Simulation summary

With transition-state theory on rev-vdW-DF2//r2SCAN+rVV10, we obtain for the etch step Br2(g) → Br (on 1 O) + Br (on 1 Sn) (Br2 breaking its Br-Br bond) on pristine rutile SnO2(110) (1.29 nm² cell) (remark: not checked against measurements; may be too low, as electrons may enter the slab's coarsely sampled conduction band; sensitive to the slab's thickness) a log10 of the forward rate constant (s⁻¹) at 25 °C, starting from the adsorbed reactant of 6.2, a log10 of the forward rate constant (s⁻¹) at 250 °C, starting from the adsorbed reactant of 8.8 and a log10 of the forward rate constant (s⁻¹) at 600 °C, starting from the adsorbed reactant of 10.2. Calculations on Bi at the Σ9 symmetric tilt boundary with GB plane (221) and tilt axis [1-10] in bcc Mo (substituting for Mo 0.8 Å from the boundary plane, one solute atom per 0.89 nm²) with r²SCAN (remark: this method missed its lab check) yield an energy of the segregated solute minus that of the solute on a substitutional site in bulk Mo of -1.22 eV. Calculations on a nearest-neighbor B_C–N_C pair in 3C-SiC (space group F-43m) (3C polytype, charge +1, spin 1/2, about Cs symmetry, nucleus: N with 4 Si at 1.88 to 1.92 Å, part of the defect, 3.11 Å from the atom with the most spin) with HSE06 yield an a_iso(¹⁴N) of -0.57 MHz, a dipolar hyperfine coupling T of ¹⁴N (A∥ = A_iso + 2T) of 0.06 MHz, a ¹⁴N NQCC of -0.34 MHz, a η_EFG of 0.27, a Voronoi spin population of the atom of -0.002 electrons and a p contribution to the site's PAW-sphere spin magnetisation of -0.001 electrons. With r²SCAN, we obtain for a nearest-neighbor N_O–Sc_Zr pair in m-ZrO2 (in its lowest form at each charge) (remark: not checked against measurements) a charge-state +1 relaxation volume, Fermi level pinned to the valence band edge of 2.1 Å³ and a relaxation volume (charge state +1, electron reservoir at the CBM) of 2.2 Å³. Calculations on an In atom (bonded to 4 O and 1 H; to 5 O without the defect; 1.89 Å from the defect) at an O vacancy holding one H (charge +1; as H on metal; the missing O was bonded to 2 In and 1 Zn; nearest metals Zn at 1.8 Å, In at 2.0 Å, In at 2.3 Å, In at 3.2 Å and Zn at 3.5 Å) in amorphous In-Zn-O with In:Zn = 1:2 with r²SCAN (remark: not checked against measurements; a learned potential made the glass; without the cell's charged background, about 0.2 eV higher per unit of positive charge; with the core hole its sign may differ) yield an initial-state ΔBE(In 1s) vs. the In mean in the defect-free film of 0.69 eV and an initial-state In 1s core-level binding energy shift relative to the same atom in the defect-free structure of 0.75 eV. With RPBE on rescaled r2SCAN geometries, we obtain for an unsupported (10-10) film with a thickness of 0.79 nm, made of NbSi2 (space group P6_222) (11 atomic layers, both faces Si-terminated and cut 0.66 Å above the next Si layer, 300 K, current along [1-210]) (remark: not checked against measurements) a G_ball/W (ΔE_F = -0.2 eV) of 3.84 G₀/nm, a G_ball/W (ΔE_F = -0.1 eV) of 3.36 G₀/nm, a G_ball/W (ΔE_F = +0.1 eV) of 2.19 G₀/nm and a G_ball/W (ΔE_F = +0.2 eV) of 2.16 G₀/nm. Calculations on the reaction Si-Si + H2S → Si-SH + H-Si of one molecule with one Si-Si bond in a-Si:H with C_H = 10 at.% (simulation cell: H12Si108) (at one 2.29 Å bond picked as typical, with the attacked Si bonded to 1 H and 3 Si, and the leaving Si to 4 Si at angles of 103°, 113° and 123° to the bond) with rev-vdW-DF2 on r2SCAN+rVV10 geometries (remark: not checked against measurements; a learned potential made the glass; some cells of the glass have a lower form) yield an energy of the pre-reaction complex relative to the gas-phase molecule and the bare glass of 0.31 eV. With rev-vdW-DF2, we obtain for Al/Ru-terminated RuAl(110) with adsorbed CHCCHCC a shortest adsorbate-to-substrate C–Ru bond distance of 1.98 Å, a shortest adsorbate-to-substrate C–Al bond distance of 2.14 Å, a longest C–C bond in the adsorbed species of 1.45 Å and an adsorbate C–H bond length of 1.10 Å. With r²SCAN, we obtain for Au on Ti's site in tetragonal SrTiO3 (space group I4/mcm) (charge -3) (remark: such values missed their lab check) an O 1s ΔBE (initial state, defective minus perfect crystal, 2-atom average at 2.0 Å from the defect center) of 0.07 eV, an O 1s ΔBE (initial state, defective minus perfect crystal, 2-atom average at 2.4 Å from the defect center) of -0.41 eV, an O 1s ΔBE (initial state, defective minus perfect crystal, 2-atom average at 2.9 Å from the defect center) of -0.52 eV, an O 1s binding energy shift from the defect-free crystal in the initial-state approximation, for one atom 3.4 Å from the defect centre (lower value of 2 site types at this distance) of 0.04 eV and an O 1s BE(defective) − BE(pristine), initial state only, single atom, higher-valued of 2 kinds of site at 3.4 Å from the defect centre of 0.10 eV. Calculations on the aqueous oxidation of the Ge-H bond of GeH3-H by H2SO5 (3 further explicit waters, etchant at 1 mol/L, its parts already together, one-step oxidation) with r2SCAN-D4/SMD//B3LYP-D4 (remark: this method missed its lab check; B3LYP-D4 and ωB97M-V disagree, so the saddle may be misplaced; ωB97M-V's barriers for Ge and SiGe are far above those from measured etch rates) yield an overall free-energy barrier ΔG‡ (25 °C, largest climb from the reactants or any earlier minimum) of 65.8 kJ mol⁻¹ and a lg(k/s⁻¹) per bond from Eyring theory at 25 °C and c(preassociated etchant) = 1 mol/L of 1.3. Calculations on MeNH2 adsorbed on bare monoclinic HfO2(-111) (coverage 0.76 per nm², intact) with r2SCAN+rVV10 yield a slab deformation energy of 0.31 eV, a ΔE_def of the adsorbate of 0.03 eV, an interaction energy of adsorbate and substrate frozen in their adsorbed geometries of -1.95 eV and an E_ads,nl (nonlocal dispersion part of the adsorption energy) of -0.26 eV. Calculations on Ar trapped at a vacancy of Al in TiAl3 (space group I4/mmm) (the lowest of the inequivalent Al sites) with r2SCAN+rVV10 on rescaled r2SCAN geometries (remark: not checked against measurements; the lowest interstitial has a host atom off its site, which may take a high barrier to reach; in the undisturbed crystal it would dissolve less, bind to vacancies much more strongly and perhaps move faster) yield a log10 of the vacancy concentration per host atom required to trap 50% of the Ar at 100 °C of -64.1, a log10 of the vacancy concentration per host atom required to trap 50% of the Ar at 400 °C of -35.5 and a log10 of the vacancy concentration per host atom required to trap 50% of the Ar at 800 °C of -22.2.